DFT results

Compound  Symmetry  Case  Method  Remark  Computed band-gap energy [eV]
cubic Mg-Y-Pd-Au compound MgYPdAu  F-43m, #216  -  r²SCAN  -  0.00
monoclinic SnAsTe<sub>3</sub>  P2<sub>1</sub>/m, #11  -  r2SCAN-L  -  0.00
monoclinic Ni-Au compound NiAu<sub>2</sub>  C2/m, #12  (001) surface, 20.1 Å slab  HSE06  -  0.00
rhombohedral MgHf<sub>2</sub>C (magnesium hafnium carbide)  R3m, #160  (11-20) surface, 9.8 Å slab  PBEsol  -  0.00
RbIBr2  C2/m  -  DSH  -  3.88
rhombohedral Ir-Rh-Pt compound IrRh<sub>2</sub>Pt  R-3m, #166  (11-20) surface, 4.1 Å slab  HSE12s  -  0.00
monoclinic Ag-Cu compound Ag<sub>4</sub>Cu<sub>3</sub>  C2/m, #12  (001) surface, 15.1 Å slab  HSE06  -  0.00
monoclinic ordered In<sub>0.875</sub>Ga<sub>0.125</sub>Se  Cm, #8  -  HSE06+D3(BJ)  -  1.20
monoclinic MgZnHfO<sub>4</sub> (magnesium zinc hafnium oxide)  Cm, #8  -  HSE06  -  4.89
ScRhPt2  C2/m, no. 12  -  HISS  -  0.00
FrLi2As  -  (010) film, about 14 Å thick (on the ordered crystal's own axes), with In for the outermost Li  HSE06  -  1.07
HfNb2Te6  C2/m  -  r2SCAN+rVV10  -  0.00
Mg-Pt-Ag compound Mg<sub>6</sub>Pt<sub>5</sub>Ag  -  (001)-cut slab, film thickness ca. 14 Å, Miller indices {101} in the underlying tetragonal lattice, In substitution at the outermost Mg positions  LDA  -  0.00
LiO3  Imm2  (010) surface, 9.9 Å film  HISS  -  0.00
orthorhombic ZrNb<sub>2</sub>C<sub>3</sub> (zirconium niobium carbide)  Immm, #71  -  HSE06  -  0.00
tetragonal Rh-Pt-Ga compound Rh<sub>4</sub>PtGa<sub>5</sub>  P4/mmm, #123  -  optB88-vdW  -  0.00
trigonal Hf<sub>2</sub>VN<sub>3</sub> (hafnium vanadium nitride)  P-3m1, #164  -  r2SCAN-L  doubtful  0.00
orthorhombic BaSeS  Cmcm, #63  two-dimensional crystal, 3 ML  HSE06+D3  -  2.02
YRhAu2  I-4m2  (100) surface, 10.4 Å film  HSE06  -  0.00
Zr3Ti2N5  I4/mmm  (001) surface, 11.1 Å film  HSE06  -  0.00
monoclinic BiSb<sub>3</sub>S<sub>2</sub>Se<sub>2</sub>Te<sub>2</sub>  Pm, #6  -  GW (G0W0@r2SCAN)  -  0.49
BaLa2Co  R3m  -  HSE06  -  0.00
trigonal Sc-Ir-Co compound Sc<sub>3</sub>Ir<sub>2</sub>Co  P-3m1, #164  (10-10) surface, 3.9 Å slab  HSE06  -  0.00
monoclinic Ba<sub>2</sub>Zr<sub>3</sub>O<sub>8</sub> (barium zirconium oxide)  C2/m, #12  -  LDA  -  3.83